Calculations on LaPd2Ga in R-3m with r2SCAN yield a lowest optical phonon at the zone centre (negative if imaginary) of 83.88 cm⁻¹.